Crystal, System, Theory, Remark, Activation barrier relative to the adsorbed reactant [eV], ΔE_TS relative to the clean surface (gas-phase reference for both) [eV]
cleavage of NH2* into NH* and H* on Mo(110) with 12.5 NH per nm² preadsorbed, 1.12 nm² cell, r2SCAN+rVV10//rev-vdW-DF2, "the same calculation in rev-vdW-DF2 missed its lab check on clean surfaces' barriers; the barrier may be too high, as the path starts above the reactants' lowest state", 1.09, 1.22